First-principles data

* β-Si₃N₄(0001) terminated with 6.0 NH₂ and 6.0 NH groups per nm², reaction N-H* + SiHMe3 → N-SiMe3* + H2 (first ligand exchange), 1.50 nm² cell: HSE06-D3(BJ)//r²SCAN+rVV10 calculated initial band gap E_g of the thin slab with its surface states 4.14 eV, energy of the slab's highest occupied state with respect to vacuum prior to reaction -4.87 eV, E_LUMO − E_vac of the slab before reaction -0.73 eV, calculated band gap E_g of the thin slab with surface states at the transition-state geometry 4.17 eV, calculated HOMO–LUMO gap of the thin slab after reaction (including surface states, any gaseous by-product removed) 4.24 eV, top of the slab's occupied states referenced to vacuum after the step once any gaseous product has left -5.05 eV